Sr5Tl3 (I4/mcm) | r²SCAN | Sr 4d partial density of states at the Fermi level per eV per Sr atom 0.42 | Tl 6s partial density of states at the Fermi level per eV per Tl atom 0.009 | Tl 6p partial density of states at the Fermi level per eV per Tl atom 0.82
CaMn4Se8 (R-3m) | r²SCAN | Ca 3d partial density of states at the Fermi level per eV per Ca atom 0.22 | Mn 3d partial density of states at the Fermi level per eV per Mn atom 0.50 | Se 4p partial density of states at the Fermi level per eV per Se atom 0.51